First-principles data

reaction Ti(N(CH3)2)2Cl2* → Ti(CH3NCH2)(N(CH3)2)Cl2* + H* on Al-terminated Al3Ti(110) precovered with 17.1 Al per nm², supercell area of 1.4 nm² by r2SCAN+rVV10//rev-vdW-DF2 (remark: the same calculation in rev-vdW-DF2 missed its lab check on clean surfaces' barriers) → activation barrier relative to the adsorbed reactant 1.17 eV, apparent activation energy relative to the gas-phase reactant 0.39 eV